Calculated properties

HSE06 ΔSCF on r²SCAN+rVV10 geometries gives an N atom (bonded to 2 C and Zr, and to Hf of the surface; one of 2 alike) of intact adsorbed Zr(NMe2)4 on bare monoclinic HfO2(-111) (coverage 0.76 per nm²) (remark: its lab check passed, but had no case like this) a N 1s binding energy (referenced to the vacuum level of the adsorbate-free surface, calibrated to one measured line) of 402.89 eV. r²SCAN on HSE06 geometries predicts that the complex formed by a phosphorus-on-indium antisite and a silicon-on-indium substitution (P(In)–Si(In)) in InP (charge +2, spin 1/2, about Cs symmetry, nucleus: Si with 4 P at 2.28 to 2.30 Å, part of the defect, 2.28 Å from the atom with the most spin) (remark: the isotropic part lacks core polarization) has a ²⁹Si isotropic hyperfine coupling constant of -23.9 MHz and an anisotropic ²⁹Si hyperfine constant b (A∥ = a + 2b) of -3.63 MHz. r²SCAN predicts that an O vacancy with added N near the interface of amorphous La2O3 on amorphous HfO2 (0.5 Å into the amorphous HfO2 from interface 1) (remark: one site in one model; includes a wider rearrangement of the stack; the same calculation in HSE06 missed its lab check) has a Fermi level above the amorphous La2O3 VBM at which charge states +5 and +4 have equal formation energy of 0.47 eV, a Fermi level above the amorphous La2O3 VBM at which charge states +4 and +3 have equal formation energy of 1.14 eV, a Fermi level above the amorphous La2O3 VBM at which charge states +4 and -1 have equal formation energy of 1.05 eV, a Fermi level above the amorphous La2O3 VBM at which charge states +3 and +1 have equal formation energy of 1.04 eV and a Fermi level above the amorphous La2O3 VBM at which charge states +1 and -1 have equal formation energy of 1.02 eV. DD-PBE0 on HSE06 geometries predicts that the complex formed by substitutional gold and substitutional indium (Au(Si)–In(Si)) in Si (charge +1, spin 1/2, about Cs symmetry, nucleus: Si with 4 Si at 2.35 to 2.36 Å, 3.76 Å from the atom with the most spin) (remark: the isotropic part lacks core polarization) has a ²⁹Si isotropic hyperfine coupling constant of -8.49 MHz and an anisotropic ²⁹Si hyperfine constant b (A∥ = a + 2b) of -3.02 MHz. r²SCAN gives Co substituting for Cu at the Σ5 (310)[001] symmetric tilt grain boundary in θ-CuAl2 (1.1 solute atoms per nm²) (remark: may include another fault beside the boundary) a nearest-neighbor Co-Al distance (shortest) of 2.30 Å, a nearest-neighbor Co-Cu distance (shortest) of 2.38 Å, a q_Bader(Co solute) of -3.66 e and a GB expansion along the plane normal, referenced to the clean GB of -0.02 Å. HSE06 ΔSCF on r²SCAN+rVV10 geometries gives an Al atom (in a molecule with no bond to the surface; bonded to 3 C) of intact adsorbed Al2Me6 on hydroxylated α-Al2O3(0001) termination with 15.3 μ-OH/nm² (adsorbate coverage of 0.73 per nm²) (remark: its lab check passed, but had no case like this; partly dissociated, with a bond stretched by over 18%; its calibration, in a metal, may not carry over) an Al 2p3/2 binding energy (referenced to the vacuum level of the adsorbate-free surface, calibrated to one measured line) of 76.79 eV. r²SCAN with half a core hole predicts that an O atom (neighbours Zn at 1.89 Å (which has 3 O), Zn at 1.95 Å (4 O), Zn at 1.97 Å (5 O), In at 2.14 Å (5 O); 2.17 Å from the defect) at an O vacancy (charge 0; the missing O was bonded to 1 In and 3 Zn; nearest metals In at 1.7 Å, Zn at 1.8 Å, Zn at 2.1 Å, Zn at 2.5 Å and In at 3.3 Å) in amorphous InZnO_x (In/Zn = 1/3) (1 eV line broadening, absolute energy scale set by the measured peak of ZnO) (remark: not checked against measurements; a learned potential made the glass; it may ionize in a larger cell) has a cross section at the 1st of 3 maxima in the O K-edge NEXAFS spectrum of 0.93 Mb, a σ_peak (O K-edge, 2nd of 3 peaks) of 0.76 Mb and an O K-edge NEXAFS cross section at the 3rd of 3 maxima of 0.84 Mb. optB86b-vdW on r²SCAN geometries gives Sc migration by the vacancy mechanism in TaSi2 (P6222) (on Ta's site, paired with a vacancy of Ta) (remark: not checked against measurements; an upper bound; activation energies built on it missed their lab check) an E_m along [001] of 5.55 eV, an E_m (3D), upper bound of 5.57 eV and a peak energy of the highest impurity–vacancy exchange step, measured from the most strongly bound impurity–vacancy pair of 5.55 eV. ωB97M-V//ωB97X-D3(BJ) predicts that the gas-phase dissociative ionization e⁻ + W(vtms)(CO)4 → W(vtms)(CO)3 + CO⁺ + 2 e⁻ (vtms: vinyltrimethylsilane) (remark: not checked against measurements) has a 0 K thermochemical threshold energy of 15.67 eV. r²SCAN + T-matrix predicts that a phosphorus-on-magnesium substitution (P(Mg)) in MgO (charge state +3) (remark: not checked against measurements; the defect's scattering is probably a little low; a charged defect's resonance can depend on the cell's size) has a lowest phonon resonance frequency (sharp or broad resonance) in the scattering phase shifts of 10 THz. r²SCAN gives (Ca, W) co-doped monoclinic HfO2 (P21/c) with 6.25% Ca and 6.25% W on the cation sites (unstressed, disorder represented by a single Hf28Ca2W2O64 quasirandom cell) (remark: not checked against measurements) a total energy difference with respect to the polar Pca2_1 polymorph of -48.4 meV per formula unit. DD-PBE0 on HSE06 geometries predicts that the complex formed by an aluminum-on-zirconium substitution and a hydrogen interstitial (Al(Zr)–H(i)) in monoclinic O2Zr (P2_1/c, #14) (charge -1, spin 1/2, about C1 symmetry, nucleus: Zr with 7 O at 2.08 to 2.25 Å, 3.31 Å from the atom with the most spin) (remark: this charge is never the stable one) has an atomic spin population (Voronoi partitioning) of 0.123 electrons.